Calculations on the (11-20) surface of La2CuSi (R3m) (8.4 Å film) with HISS yield a mean density of states in a window of roughly ±0.2 eV centred on E_F of 0.549 states/eV per atom.

With r²SCAN, we obtain for tetragonal CeSF (P4/nmm, #129) a magnetic moment of 0.3 Bohr magnetons per atom.

Calculations on a neutral Si interstitial in Y2Ir4GeSi3 (P-4m2) (30-atom cell, from the pure elements) with PBEsol yield a formation enthalpy of 1.9 eV.

With HSE06+D3(BJ), we obtain for I replacing Te (ITe) (site 1 of 5) in trigonal Hf₃ZrSe₃Te₅ (P3m1, #156) (1 in 20) a mean density of states in a window of roughly ±0.4 eV centred on E_F of 0.192 states/eV per atom.

With r2SCAN+rVV10, we obtain for orthorhombic CrGaS₃ (Cmc2₁, #36) a ΔH_f of -1.0 eV per atom.

With HSE06+D3(BJ), we obtain for Bi substituting for Se (site 2 of 2) in SeO2 (Pmc21) (1 in 8) (remark: doubtful: it includes the strain energy of another functional's geometry) a substitution energy E_sub of -0.1 eV.

Calculations on a (110) slab of tetragonal Sc₅Ru₄In (P4/mmm, #123) (9.1 Å film) with r²SCAN yield a surface formation energy of 1.9 J/m2.

Calculations on monoclinic Co₄Ni₄Cu₅Ru (Pm, #6) with r²SCAN yield a mean density of states in a window of roughly ±0.4 eV centred on E_F of 0.826 states/eV per atom, a spin polarization around the Fermi energy of -55.62 % and a largest atomic spin magnetic moment of 1.965 μB.

Calculations on Al substituting for Cd in K2NaCdF6 (I4/m) (1 in 4) with r²SCAN (remark: doubtful: the average over energy may be far from the value at the Fermi level itself, and can even change the other way) yield a mean density of states in a window of roughly ±0.4 eV centred on E_F of 0.469 states/eV per atom.

Calculations on tetragonal HgZn₂SeTe₂ (I-4m2, #119) with PBEsol yield a unit-cell edge length a of 4.293 Å and a c lattice constant of 18.25 Å.

With EV93, we obtain for a (010) slab of monoclinic ScHf₅C₆ (C2/m, #12) (14.7 Å film) a mean density of states in a window of roughly ±0.2 eV centred on E_F of 0.316 states/eV per atom.

With PET-OMat-S (machine-learned potential), we obtain for Sn replacing Sc (SnSc) in pyrochlore Sc₂Si₂O₇ (Fd-3m, #227) (1 in 8) a substitution energy E_sub of 7.0 eV.

With AM05, we obtain for Sb replacing Ta (SbTa) in gamma′-TaCo₃ (25% Sb) a mean density of states in a window of roughly ±0.4 eV centred on E_F of 1.206 states/eV per atom.

With HSE06, we obtain for a (100) slab of tetragonal K₂CdSnS₄ (I-4, #82) (18.1 Å film) a calculated min. direct gap of 2.896 eV.

Calculations on tetragonal YZn₂Ga₂ (P4/nmm, #129) with r²SCAN yield a mean density of states in a window of roughly ±0.4 eV centred on E_F of 0.240 states/eV per atom.

Calculations on Li replacing Al (LiAl) in 2H-AgAlO₂ (1 in 8) with SCAN yield a net μ_spin per cell of 2 μB and a largest atomic spin magnetic moment of 0.144 μB.

With PBEsol, we obtain for a neutral Ga vacancy (next to 1 Ga, 2 S and 1 Te) in a sheet of Ga4TeSeS2 (32-atom cell, from the pure elements) a formation enthalpy of 2.0 eV.

Calculations on a (001) slab of baddeleyite (ZrO₂) (5.2 Å film) with r²SCAN yield an electron affinity (EA) of 3.0 eV. Measurements on ZrO2 (phase not stated) find an electron affinity of 2.5 eV.

With BEEF-vdW, we obtain for Nb substituting for Co in PtCoO2 (R-3m) (1 in 7) a largest atomic spin magnetic moment of 0.235 μB.

With HSEsol, we obtain for CoNb3S6 (P6322) (remark: doubtful: a missing or small moment may come from starting with too little spin, or none) a mean density of states in a window of roughly ±0.4 eV centred on E_F of 0.191 states/eV per atom.

With sX-LDA, we obtain for a (11-20) slab of rhombohedral HfTeH₂ (R3m, #160) (7.1 Å film) a calculated min. direct gap of 1.346 eV.

Calculations on a (010)-oriented slab of CaZrO₃ (about 10 Å thick (on the ordered crystal's own axes)) with mBEEF yield an ionization potential of 3.5 eV.

With PBEsol, we obtain for a (10-11)-oriented slab of Fe₄Ni (about 8 Å thick ({733} on the underlying cubic axes), with Cu for the outermost Fe) an average nearest-neighbor distance ⟨d_NN⟩ of 2.382 Å, a thickness between the outermost atoms of 8.283 Å and a substituent–host nearest-neighbor distance in the film of 2.421 Å.

With HSEsol, we obtain for Sc2Ir2O7 (Fd-3m) a mean density of states in a window of roughly ±0.4 eV centred on E_F of 0.370 states/eV per atom.